DFT results

[PBE0-D3(BJ) on r²SCAN+rVV10 geometries] amorphous silicon oxycarbide with 9% C and no H (modelled as Si42C10O64), reaction Si-O + HBr → Si-Br + H-O of one molecule with one Si-O bond, at one 1.68 Å bond picked for a low transition state, with the attacked Si bonded to 3 O and 1 C, and the leaving O to 2 Si at an angle of 125° to the bond (remark: the same calculation in r2SCAN+rVV10 missed its lab check on reaction energies; the glass is a bond-switching model): ΔE_rxn (vs. free molecule + empty glass, negative = favourable) = -1.12 eV
[r²SCAN+rVV10//rev-vdW-DF2] reaction Ti(CH3CH(CH3)O)2* → Ti(CH3CH(CH3)O)* + CH3CH(CH3)O* on Si/Ti-terminated Ti5Si3(0001) (remark: this method puts whole depositions too far uphill; run without spin, with rev-vdW-DF2's change with spin added; the program warned about an electronic state): reaction energy with each species adsorbed separately = -0.55 eV